First-principles data

Ca5Sc3 (No. 65) | DFT (LDA) (remark: doubtful: it includes the strain energy of another functional's geometry) | ΔHf: 0.26 eV/atom
Au2MnGeSe4 (No. 121) | r²SCAN-L (remark: doubtful: it includes the strain energy of another functional's geometry) | ΔHf: -0.18 eV/atom
Ga6IrTeSe (No. 190) | BEEF-vdW (remark: doubtful: it includes the strain energy of another functional's geometry) | ΔHf: -0.14 eV/atom
C2H5F6N2Sb (No. 14) | PBEsol+D3(BJ) (remark: doubtful: it includes the strain energy of another functional's geometry) | ΔHf: -1.21 eV/atom
V3Ge (No. 63) | DFT (PBEsol) | ΔHf: -0.32 eV/atom [measured: V3Ge (cubic, Pm-3n): formation enthalpy -141.2 kJ/mol (298 K)]
MgSn5S6 (No. 12) | optPBE-vdW (remark: doubtful: it includes the strain energy of another functional's geometry) | ΔHf: -0.71 eV/atom
Ni2CoAl4 (R-3m) | hybrid DFT (HSE06) (remark: doubtful: it includes the strain energy of another functional's geometry) | ΔHf: -0.12 eV/atom
In4GaP4Bi (No. 160) | SevenNet-0 (machine-learned potential) | ΔHf: -0.16 eV/atom
Hf3TaBi2As2 (No. 156) | DFT (PBEsol) | ΔHf: -0.48 eV/atom
AlAsSSe3 (No. 1) | DFT (PBEsol) | ΔHf: -0.31 eV/atom
Lu6P2SbAs3 (No. 8) | r²SCAN+D3(BJ)-ATM (remark: doubtful: it includes the strain energy of another functional's geometry) | ΔHf: -1.65 eV/atom
Ba2AgPd3Al4 (P-4m2) | DFT (LDA) (remark: doubtful: it includes the strain energy of another functional's geometry) | ΔHf: -0.55 eV/atom
MnRu3Co (I4mm) | DFT (r2SCAN) (remark: not the ground state) | ΔHf: 0.14 eV/atom
HfNi4S4 (No. 121) | DFT (PBEsol) | ΔHf: -0.55 eV/atom
Sc2CuInO5 (No. 156) | SevenNet-l3i5 (machine-learned potential) (remark: doubtful: it includes the strain energy of another functional's geometry) | ΔHf: -2.20 eV/atom
Ag3BiSe4 (No. 121) | vdW-DF3-opt2 (remark: doubtful: it includes the strain energy of another functional's geometry) | ΔHf: -0.02 eV/atom
ScKS2O8 (C2/m) | MACE-MPA-0 (machine-learned potential) | ΔHf: -2.23 eV/atom
Zr2SiC (No. 194) | MS-PBEl (remark: doubtful: it includes the strain energy of another functional's geometry) | ΔHf: -0.80 eV/atom
CrRh (No. 51) | LAK (remark: doubtful: it includes the strain energy of another functional's geometry) | ΔHf: 0.33 eV/atom
MnCoSi (No. 107) | AM05 (remark: doubtful: it includes the strain energy of another functional's geometry) | ΔHf: -0.41 eV/atom
Ca5PdAu4 (No. 123) | DFT (r2SCAN) | ΔHf: -0.79 eV/atom
Ti4ZrSe10 (P-3m1) | r²SCAN+D3(BJ) | ΔHf: -1.34 eV/atom
PbHgSSe (No. 8) | DFT (r2SCAN) (remark: doubtful: it includes the strain energy of another functional's geometry) | ΔHf: -0.37 eV/atom
AlScPt2Ga2 (No. 164) | hybrid DFT (HSE06) (remark: doubtful: it includes the strain energy of another functional's geometry) | ΔHf: -0.94 eV/atom